{"compound": "strontium indate", "space_group": "R-3m", "method": "r²SCAN+D3(BJ)", "bulk elastic modulus [GPa]": 112}
{"compound": "Ag6ZnGa", "space_group": "P4/mmm", "method": "PBEsol", "bulk elastic modulus [GPa]": 114}
{"compound": "TiFe2In", "space_group": "P4/mmm", "method": "PBEsol", "bulk elastic modulus [GPa]": 177}
{"compound": "IrGe", "space_group": "F-43m", "method": "HSE12", "bulk elastic modulus [GPa]": 143}
{"compound": "HgZn3S2Se2", "space_group": "Pmm2", "method": "HSE06", "bulk elastic modulus [GPa]": 65}
{"compound": "Ag2Zn2AlGaSe6", "space_group": "P1", "method": "r2SCAN", "bulk elastic modulus [GPa]": 60}
{"compound": "MgTlO6Br", "space_group": "P312", "method": "PBEsol", "bulk elastic modulus [GPa]": 119}
{"compound": "Co3BSn", "space_group": "Pm-3m", "method": "PBEsol", "bulk elastic modulus [GPa]": 219}
{"compound": "nickel diselenide", "space_group": "P6_3mc", "method": "rVV10", "bulk elastic modulus [GPa]": 56}
{"compound": "Ca4N2HBr", "space_group": "R-3m", "method": "r2SCAN", "bulk elastic modulus [GPa]": 57}
{"compound": "Ba2Zn2AsSbF2", "space_group": "P4mm", "method": "PBEsol", "bulk elastic modulus [GPa]": 51}
{"compound": "MoNi9Sb2", "space_group": "P4/mmm", "method": "MACE-MPA-0 (machine-learned potential)", "bulk elastic modulus [GPa]": 169}
{"compound": "InGa4As3Sb2", "space_group": "R3m", "method": "PET-OMat-S (machine-learned potential)", "bulk elastic modulus [GPa]": 50}
{"compound": "MoFe2Pt", "space_group": "I-4m2", "method": "PBEsol", "bulk elastic modulus [GPa]": 248}
{"compound": "Sc4ZrAg5", "space_group": "P4/mmm", "method": "PET-OMat-S (machine-learned potential)", "bulk elastic modulus [GPa]": 82}
{"compound": "Ba3SiAlSn2", "space_group": "Imm2", "method": "PBEsol", "bulk elastic modulus [GPa]": 36}
{"compound": "SnGe4Si7", "space_group": "P3m1", "method": "PET-MAD-S 1.6 (machine-learned potential)", "bulk elastic modulus [GPa]": 75}
{"compound": "BaMg2Cu3", "space_group": "P4/mmm", "method": "PET-OMat-S (machine-learned potential)", "bulk elastic modulus [GPa]": 45}
{"compound": "Nb6FeRh", "space_group": "Pm-3", "method": "PET-OMat-S (machine-learned potential)", "bulk elastic modulus [GPa]": 195}
{"compound": "Na2Li2RhO4", "space_group": "C2/m", "method": "PET-OMat-S (machine-learned potential)", "bulk elastic modulus [GPa]": 72}
{"compound": "Pd6Cu2B", "space_group": "Fm-3m", "method": "r2SCAN", "bulk elastic modulus [GPa]": 170}
{"compound": "HfPd8", "space_group": "I4/mmm", "method": "GFN1-xTB (tight binding)", "bulk elastic modulus [GPa]": 130}
{"compound": "Ta2AgCo3Ni2", "space_group": "Cmmm", "method": "MACE-MPA-0 (machine-learned potential)", "bulk elastic modulus [GPa]": 218}
{"compound": "Ru3CoNi4", "space_group": "P4/mmm", "method": "PET-OMat-S (machine-learned potential)", "bulk elastic modulus [GPa]": 224}
{"compound": "PbO", "space_group": "Fm-3m", "lab value": "PbO (massicot (β-PbO), Pbcm): bulk modulus 23 GPa (298 K, isothermal)", "method": "optPBE-vdW", "bulk elastic modulus [GPa]": 88}
{"compound": "CuAg", "space_group": "P2_1/m", "method": "EAM (force field)", "remark": "doubtful", "bulk elastic modulus [GPa]": 114}
{"compound": "Ti4RuAu", "space_group": "P4/mmm", "method": "PET-OMat-S (machine-learned potential)", "bulk elastic modulus [GPa]": 139}
{"compound": "MgIr2Sn2", "space_group": "P-3m1", "method": "PBEsol", "bulk elastic modulus [GPa]": 139}
{"compound": "TaCuAl", "space_group": "Imma", "method": "PBEsol", "bulk elastic modulus [GPa]": 184}
{"compound": "FeRh4ZnCd2", "space_group": "P4/mmm", "method": "MACE-MPA-0 (machine-learned potential)", "remark": "not the ground state", "bulk elastic modulus [GPa]": 151}
{"compound": "MgCdZn2Se2S2", "space_group": "Cm", "method": "PBEsol", "bulk elastic modulus [GPa]": 60}
{"compound": "BaSnV2O8", "space_group": "P-3m1", "method": "PBEsol", "bulk elastic modulus [GPa]": 72}